Calculated properties

r²SCAN+rVV10 gives NaLi2IrCl8 [P-1] a hole mass m_h at 5 degrees from [1−11] of 4.5 m₀, a hole mass m_h at 6 degrees from [1−1−1] of 5.6 m₀ and a hole mass m_h at 21 degrees from [110] of 13 m₀.
r²SCAN+U gives Ba4La2Cu2O9 [P-4n2, tetragonal] a mean Bader effective charge Q_B of Ba of 1.51 e, a mean Bader effective charge Q_B of La of 2.06 e, a mean Bader effective charge Q_B of Cu of 1.03 e and a mean Bader effective charge Q_B of O of -1.36 e.